DFT results

| formula | system | method | remark | result |
|---|---|---|---|---|
| grain-boundary Si in fcc Cu (Σ27 symmetric tilt, (115) plane, [1-10] axis) | substituting for Cu 2.0 Å from the boundary plane, one solute atom per 1.00 nm² | r2SCAN | this method missed its lab check | energy of the segregated solute minus that of the solute on a substitutional site in bulk Cu -0.06 eV |
| interfacial Ge in the Cu(111)/two-layer graphene coincidence supercell | substituting on the most compressed Cu site, one solute atom per 0.66 nm², matched at 12:13 surface cells, rotated by 16.1°, graphene strained by -1.5% and -1.5% | r²SCAN+rVV10 | not checked against measurements; an idealized interface, with no sites tried inside the graphene | energy of the segregated solute minus that of the solute on a substitutional site in bulk Cu 0.15 eV |
| P at the coincidence boundary between Cu (001) and TiN (001) | substituting for Cu 1.3 Å from the interface plane, one solute atom per 0.83 nm², matched at 13:9 surface cells, rotated by 33.7°, TiN strained by 1.5% and 1.5% | r2SCAN | not checked against measurements; an idealized interface, with no sites tried inside the TiN | energy of the segregated solute minus that of the solute on a substitutional site in bulk Cu -0.83 eV |
| Co-segregated Cu(111)/wz-AlN(0001) coincidence interface, Al-terminated | substituting on the most open Cu site, one solute atom per 0.72 nm², matched at 13:9 surface cells, rotated by 13.9°, AlN strained by -2.2% and -2.2% | r2SCAN | not checked against measurements; an idealized interface, with no sites tried inside the AlN | energy of the segregated solute minus that of the solute on a substitutional site in bulk Cu 0.04 eV |
| ruthenium at the coincidence-lattice interface of copper (111) with the oxygen-terminated (0001) face of α-phase Al2O3 | substituting on the most compressed Cu site, one solute atom per 0.72 nm², matched at 13:4 surface cells, rotated by 13.9°, Al2O3 strained by -4.2% and -4.2% | r2SCAN | not checked against measurements; an idealized interface, with no sites tried inside the Al2O3; the host has moments that may be an artifact | energy of the segregated solute minus that of the solute on a substitutional site in bulk Cu -0.84 eV |
| La at the Cu(111)/bcc Ta(110) coincidence interface | one solute atom per 0.78 nm², matched at 14:10 surface cells, rotated by 10.2°, Ta strained by 3.1% and -2.7% | PBEsol | not checked against measurements; an idealized interface, with no sites tried inside the Ta | solute segregation energy to the lowest-energy site from a substitutional site in bulk Cu (negative if bound) -0.73 eV |
| Ca at the Cu(111)/β-Si3N4(0001) coincidence interface | substituting for Cu 0.2 Å from the interface plane, one solute atom per 0.50 nm², matched at 9:1 surface cells, rotated by 0°, Si3N4 strained by -0.3% and -0.3% | r2SCAN | not checked against measurements; an idealized interface, with no sites tried inside the Si3N4; the solute relaxes over 1 Å off that site | energy of the segregated solute minus that of the solute on a substitutional site in bulk Cu -1.55 eV |
| interfacial W at coincident Cu(111)/3C-SiC(-1-1-1) (C-terminated) | substituting on the most open Cu site, one solute atom per 0.72 nm², matched at 13:9 surface cells, rotated by 13.9°, SiC strained by -1.4% and -1.4% | r2SCAN | not checked against measurements; an idealized interface, with no sites tried inside the SiC | energy of the segregated solute minus that of the solute on a substitutional site in bulk Cu -0.24 eV |
| Re solute at the CSL-matched Cu(111)‖Ru(0001) interface | substituting for Cu 3.2 Å from the interface plane, one solute atom per 0.72 nm², matched at 13:12 surface cells, rotated by 16.1°, Ru strained by -2.7% and -2.7% | r2SCAN | not checked against measurements; an idealized interface, with no sites tried inside the Ru | energy of the segregated solute minus that of the solute on a substitutional site in bulk Cu -0.19 eV |
| Nb segregant at the N-terminated Cu(111)/WC-type TaN(0001) coincidence interface | one solute atom per 0.66 nm², matched at 4:3 surface cells, rotated by 30°, TaN strained by -0.6% and -0.6% | PBEsol | not checked against measurements; an idealized interface, with no sites tried inside the TaN; may depend strongly on the coverage; the two sides sheared, so it depends on the coverage | solute segregation energy to the lowest-energy site from a substitutional site in bulk Cu (negative if bound) -2.91 eV |
| interfacial Ge in the coincidence cell of Cu(111) on Ta-terminated trigonal Ta2N(0001) | substituting for Cu 1.0 Å from the interface plane, one solute atom per 0.72 nm², matched at 13:9 surface cells, rotated by 13.9°, Ta2N strained by -1.2% and -1.2% | r2SCAN | not checked against measurements; an idealized interface, with no sites tried inside the Ta2N | energy of the segregated solute minus that of the solute on a substitutional site in bulk Cu -0.33 eV |
| Mn at the coincidence interface of Cu(111) with two sheets of 2H-MoS2 | substituting for Cu 3.1 Å from the interface plane, one solute atom per 1.04 nm², matched at 19:12 surface cells, rotated by 6.6°, MoS2 strained by -0.2% and -0.2% | r²SCAN+rVV10 | not checked against measurements; an idealized interface, with no sites tried inside the MoS2 | energy of the segregated solute minus that of the solute on a substitutional site in bulk Cu -0.05 eV |